First-principles data

DD-r²SCAN gives C on O's site next to interstitial F in α-quartz SiO2 (P3221) (in its lowest form at each charge) (remark: the supercell may bias an open shell's anisotropy; not checked against measurements) a formation energy sensitivity to equibiaxial tensile strain in the (001) plane for the defect with charge 0, ∂E_form/∂ε of -85 meV/%, a lowest slope of formation energy vs. tensile strain among defect orientations, uniaxial stress along [100], charge 0 of -64 meV/% and a strain derivative of the defect formation energy for uniaxial stress along [100] (tensile strain positive), charge state 0, maximum over defect orientations of -14 meV/%.
r²SCAN predicts that aluminum substituting for silicon (Al_Si) in beta-trisilicon tetranitride (P63/m) (most stable configuration of each charge state) (remark: the supercell may bias an open shell's anisotropy; not checked against measurements) has a formation energy sensitivity to equibiaxial tensile strain in the (001) plane for the defect with charge 0, ∂E_form/∂ε of -148 meV/%, a lowest slope of formation energy vs. tensile strain among defect orientations, uniaxial stress along [100], charge 0 of -56 meV/% and a strain derivative of the defect formation energy for uniaxial stress along [100] (tensile strain positive), charge state 0, maximum over defect orientations of -24 meV/%.